We ran LAK ΔSCF on r²SCAN geometries on a Ga atom (neighbours O at 1.85, 1.88, 1.95, 1.98 and 2.15 Å; nearest metal Zn at 3.03 Å) in low-density a-InGaZnO4 (ρ = 5.24 g/cm³) (quenched, defect-free, sample ID 2) (remark: not checked against measurements; a learned potential made the glass) and found that its Ga 2p chemical shift in binding energy, referenced to the average of all Ga sites in the defect-free film is -0.15 eV.